## orthorhombic Y₂Pt₂In (Immm, orthorhombic)
PBEsol results
ΔE_f: -1.03 eV atom⁻¹

## monoclinic ordered Ge₀.₆₂₅Si₀.₃₇₅ (Cm, monoclinic)
LDA results
ΔE_f: 0.02 eV atom⁻¹

## monoclinic Ti₃VMo₂Ru₂N₄ (C2, monoclinic)
LDA results
remark: doubtful: it includes the strain energy of another functional's geometry
ΔE_f: -0.93 eV atom⁻¹

## orthorhombic Na₂InI₃ (Immm, orthorhombic)
WC results
ΔE_f: -1.12 eV atom⁻¹

## HfSnS4 (Pnc2)
r²SCAN results
ΔE_f: -1.02 eV atom⁻¹

## trigonal NbMoAs₂ (P3m1, trigonal)
LDA results
ΔE_f: -0.49 eV atom⁻¹

## tetragonal AgCuHgSiS₄ (I4̄, tetragonal)
PBEsol results
ΔE_f: -0.40 eV atom⁻¹

## hexagonal CaCuAs (P6₃/mmc, hexagonal)
RPA@r²SCAN results
ΔE_f: -0.91 eV atom⁻¹

## trigonal ordered In₀.₅Al₂.₅N₂P (P3m1, trigonal)
MS1 results
remark: doubtful: it includes the strain energy of another functional's geometry
ΔE_f: -0.79 eV atom⁻¹

## NaRbTe (F-43m)
WC results
ΔE_f: -0.96 eV atom⁻¹

## tetragonal SrTaPt (P4/nmm, tetragonal)
MS0 results
ΔE_f: -0.42 eV atom⁻¹

## Hf2NbN (Cmmm)
OFR2 results
ΔE_f: -0.90 eV atom⁻¹

## hexagonal Zr₆GaSi (P6̄m2, hexagonal)
r²SCAN results
ΔE_f: -0.36 eV atom⁻¹

## orthorhombic BeSiP₂ (Pna2₁, orthorhombic)
SevenNet-0 (machine-learned potential) results
ΔE_f: -0.40 eV atom⁻¹

## tetragonal BaZrN₂ (P4/nmm, tetragonal)
HSE06 results
remark: doubtful: it includes the strain energy of another functional's geometry
ΔE_f: -1.43 eV atom⁻¹

## cubic CrFeCoSn (F4̄3m, cubic)
RPA@PBEsol results
remark: doubtful: it includes the strain energy of another functional's geometry
ΔE_f: 0.10 eV atom⁻¹

## AlO (I4/mmm)
HSE06 results
remark: doubtful: it includes the strain energy of another functional's geometry
ΔE_f: -2.47 eV atom⁻¹

## tetragonal BaAl₃Si (I4mm, tetragonal)
HSE06 results
remark: doubtful: it includes the strain energy of another functional's geometry
ΔE_f: -0.28 eV atom⁻¹

## cubic CeAu₂Al (Fm3̄m, cubic)
PBEsol results
ΔE_f: -0.58 eV atom⁻¹

## monoclinic Ga₃BAsSb₂P (Pm, monoclinic)
r²SCAN+SOC results
ΔE_f: -0.10 eV atom⁻¹

## monoclinic ZrTaSi₂ (P2₁/m, monoclinic)
HSE06 results
ΔE_f: -0.74 eV atom⁻¹

## orthorhombic ZnAlPO (Pca2₁, orthorhombic)
PBEsol+D3 results
remark: doubtful: it includes the strain energy of another functional's geometry
ΔE_f: -1.08 eV atom⁻¹

## trigonal Na₃F₂Cl (P3̄m1, trigonal)
r²SCAN results
ΔE_f: -2.62 eV atom⁻¹

## orthorhombic NaInSeTe (I2₁2₁2₁, orthorhombic)
r²SCAN results
ΔE_f: -0.87 eV atom⁻¹